First-principles data

According to r2SCAN+rVV10, a surface P atom (bonded to H and 3 In; 0.4 Å below the adsorbate-free surface's top heavy atom) beside reacted HBr (split into Br (on In) and H (on P)) on bare (110) face of InP (coverage = 0.68/nm2) (remark: other products may be lower) has a bond length d(P-H) of 1.42 Å, a smallest bonded P–In distance of 2.56 Å and a distance from P to its farthest bonded In neighbor of 2.61 Å. At the r2SCAN+rVV10 level, a P atom (in PH2; bonded to 2 H, and to 2 Ir of the surface) of reacted PH3 (split into PH2 (on Ir) and H (on Ir)) on clean Ir(111) (coverage = 0.98/nm2) (remark: other products may be lower) shows a bond length d(P-H) of 1.41 Å, a smallest r(P–Ir) to a substrate atom of 2.25 Å, a P-Ir bond length to surface (max) of 2.27 Å and a z − z(top heavy atom of the adsorbate-free surface) of 1.9 Å.